formula, system, theory, remark, result
neutral Ti atom interacting with a neutral Y atom in vacuum, "zero of energy at infinitely separated atoms, lowest electronic state obtained", scalar-relativistic LDA, not checked against measurements, pair interaction energy at an interatomic distance of 2 Å -2.316 eV; pair interaction energy at an interatomic distance of 2.2 Å -2.666 eV
"surface reaction CH3CH2CH3_ads → CH3CHCH3_ads + H_ads on TiN(100), N/Ti termination", -, RPBE//rev-vdW-DF2, not checked against measurements, "energy change of the surface reaction, each species adsorbed on its own 1.31 eV"
W on Mo's site beside an adatom of H in free-standing monolayer 2H-MoS2, -, HSE06 hybrid DFT, "such sites, shapes and spins missed their lab check", "total spin magnetisation (q = -1) 0.0 μB; nearest-neighbor W–S distance in charge state -1 2.39 Å; q_Bader(W), charge state -1 1.50 e; nearest-neighbor H–S distance in charge state -1 1.40 Å; vertical height of H above the outermost atomic layer of the monolayer, charge state -1 1.11 Å; q_Bader(H), charge state -1 -0.05 e"
gas-phase dissociation ZnH(hmds) → ZnH + hmds, hmds: bis(trimethylsilyl)amido, B2GP-PLYP-D3(BJ)//ωB97X-D3(BJ), not checked against measurements, "bond strength (BDE, 0 K) 4.17 eV"